Simulation summary

formula; space group; system; theory; result
beta-thorium disilicide; -; neutral vacant silicon site, silicon-rich, 24 atoms/cell; GGA-PBEsol; formation energy E_f 0.61 eV
RhIr4; No. 87; (110)-oriented surface, film thickness 8.5 Å; r²SCAN; "average nearest-neighbor distance ⟨dNN⟩ 2.618 Å; z_max − z_min of the slab's atomic positions 7.399 Å; min. internuclear distance 2.580 Å"
CdIn3Mg4; No. 123; -; MACE-MPA-0 (machine-learned potential); atomic volume 23.1 Å³/atom
Co3Rh2; No. 187; -; GGA-PBEsol; "a-axis lattice constant 2.589 Å; lattice parameter c 20.43 Å"
PtNi2Cu3; R-3m; -; r²SCAN+rVV10; calculated electronic band gap 0.00 eV
Ga2Ag2Ca; No. 129; -; SevenNet-0 (machine-learned potential); "Voigt–Reuss–Hill shear modulus 6.67 GPa; Young's modulus (Voigt–Reuss–Hill average) 19.24 GPa; single-crystal elastic constant C11 55.78 GPa; single-crystal elastic constant C12 50.75 GPa; single-crystal elastic constant C13 54.61 GPa; single-crystal elastic constant C33 82.00 GPa"
Ga3PAsSb; No. 31; neutral arsenic on the phosphorus site, calculated in a cell of 24 atoms; vdW-DF2; calculated occupied-unoccupied gap 0.000 eV
lanthanum lutetium oxide; No. 148; (0001)-oriented surface, film thickness 10.2 Å; HSE; ionization energy 3.48 eV